Computed values

Formula	Symmetry	Case	Functional	Remark	Incompressibility [GPa]
orthorhombic Ta2Al5Co	Cmmm	-	PET-OMat-S (machine-learned potential)	not the ground state	130
α-cadmium sulfate	Pmn21	at 2 GPa	PET-OMAD-S (machine-learned potential)	-	78
In2BiSe	R-3m	-	PET-OMat-S (machine-learned potential)	-	44
Rb5KO2Te	P4/mmm	-	PBEsol	-	17